Compound & Space group & System & Theory & Remark & Result \\
\hline
PdNb2S6 & C2/m, no. 12 & - & PBEsol+DMFT & - & largest lasting moment of a d shell in the paramagnet 0.081 μB; largest instantaneous moment of a d shell 1.644 μB; mass enhancement of the quasiparticles 1.053 \\
ZnCu3O4 & Pm-3n, no. 223 & - & PBEsol+DMFT & - & largest lasting moment of a d shell in the paramagnet 0.800 μB; largest instantaneous moment of a d shell 0.927 μB \\
TiAgAl3 & P3m1, no. 156 & under 20 GPa & PBEsol+DMFT & - & largest lasting moment of a d shell in the paramagnet 0.230 μB; largest instantaneous moment of a d shell 1.711 μB; mass enhancement of the quasiparticles 1.147 \\
Co3AlS4 & I-42m & - & PBEsol+DMFT & - & largest lasting moment of a d shell in the paramagnet 2.015 μB; largest instantaneous moment of a d shell 2.167 μB \\
Au2NiSn & P4/mmm & - & PBEsol+DMFT & - & largest lasting moment of a d shell in the paramagnet 0.146 μB; largest instantaneous moment of a d shell 0.965 μB; mass enhancement of the quasiparticles 1.399 \\
Co3Ni3Al5Ge & Cmm2 & - & PBEsol+DMFT & - & largest lasting moment of a d shell in the paramagnet 0.326 μB; largest instantaneous moment of a d shell 1.352 μB; mass enhancement of the quasiparticles 1.514 \\
Rb2MgMnF6 & P4/mmm, no. 123 & ε_biax = +1.5% in the (001) plane & PBEsol+DMFT & not the ground state & largest lasting moment of a d shell in the paramagnet 4.919 μB; largest instantaneous moment of a d shell 4.927 μB \\
PdCuAsSeS & Cmc2_1, no. 36 & - & PBEsol+DMFT & - & largest lasting moment of a d shell in the paramagnet 0.050 μB; largest instantaneous moment of a d shell 0.907 μB; mass enhancement of the quasiparticles 1.018 \\
Co4Ni3Cu & P2/m, no. 10 & - & PBEsol+DMFT & - & largest lasting moment of a d shell in the paramagnet 1.021 μB; largest instantaneous moment of a d shell 1.661 μB; mass enhancement of the quasiparticles 2.393 \\
MoMnIr6 & P-6m2, no. 187 & - & PBEsol+DMFT & not the ground state & largest lasting moment of a d shell in the paramagnet 2.430 μB; largest instantaneous moment of a d shell 3.016 μB \\
TaNbPd & P4/nmm, no. 129 & - & PBEsol+DMFT & - & largest lasting moment of a d shell in the paramagnet 0.104 μB; largest instantaneous moment of a d shell 1.726 μB; mass enhancement of the quasiparticles 1.050 \\
Y3NiZn2Al3 & P-62m, no. 189 & - & PBEsol+DMFT & - & largest lasting moment of a d shell in the paramagnet 0.034 μB; largest instantaneous moment of a d shell 0.996 μB; mass enhancement of the quasiparticles 1.019 \\
Zr6FeSb2 & P-62m, no. 189 & - & PBEsol+DMFT & - & largest lasting moment of a d shell in the paramagnet 0.414 μB; largest instantaneous moment of a d shell 1.823 μB; mass enhancement of the quasiparticles 1.122 \\
Fe2CrCSn & P4/mmm, no. 123 & - & PBEsol+DMFT & - & largest lasting moment of a d shell in the paramagnet 0.962 μB; largest instantaneous moment of a d shell 2.107 μB; mass enhancement of the quasiparticles 2.444 \\
MgZrNi4 & F-43m, no. 216 & - & PBEsol+DMFT & - & largest lasting moment of a d shell in the paramagnet 0.063 μB; largest instantaneous moment of a d shell 1.003 μB; mass enhancement of the quasiparticles 1.361 \\
Ta3Nb & Cmcm, no. 63 & shear strain of +3.38% between the [001] and [100] directions & PBEsol+DMFT & - & largest lasting moment of a d shell in the paramagnet 0.128 μB; largest instantaneous moment of a d shell 1.732 μB; mass enhancement of the quasiparticles 1.028 \\
AuCo2Sn2 & Pmma & on the lattice of CuCo2Sn2 & PBEsol+DMFT & - & largest lasting moment of a d shell in the paramagnet 0.244 μB; largest instantaneous moment of a d shell 1.365 μB; mass enhancement of the quasiparticles 1.432 \\
FeCo2Pt5 & Cm, no. 8 & - & PBEsol+DMFT & - & largest lasting moment of a d shell in the paramagnet 2.813 μB; largest instantaneous moment of a d shell 2.979 μB \\
ScIrCoSi & F-43m, no. 216 & - & PBEsol+DMFT & - & largest lasting moment of a d shell in the paramagnet 0.744 μB; largest instantaneous moment of a d shell 1.505 μB; mass enhancement of the quasiparticles 2.364 \\
Mn2Al2Si & P-3m1, no. 164 & - & PBEsol+DMFT & - & largest lasting moment of a d shell in the paramagnet 1.572 μB; largest instantaneous moment of a d shell 2.408 μB; mass enhancement of the quasiparticles 3.273 \\
KCaNb2O6 & Cmmm, no. 65 & - & PBEsol+DMFT & - & largest lasting moment of a d shell in the paramagnet 0.105 μB; largest instantaneous moment of a d shell 1.420 μB; mass enhancement of the quasiparticles 1.143 \\
Ti3SnO & Pm-3m, no. 221 & - & PBEsol+DMFT & - & largest lasting moment of a d shell in the paramagnet 0.504 μB; largest instantaneous moment of a d shell 1.687 μB; mass enhancement of the quasiparticles 1.550 \\
MgRuCo2C & P4/mmm & -1.5% biaxial strain in the (001) plane & PBEsol+DMFT & - & largest lasting moment of a d shell in the paramagnet 0.489 μB; largest instantaneous moment of a d shell 1.474 μB; mass enhancement of the quasiparticles 1.855 \\
TlCrF6 & R-3, no. 148 & - & PBEsol+DMFT & - & largest lasting moment of a d shell in the paramagnet 2.926 μB; largest instantaneous moment of a d shell 3.018 μB \\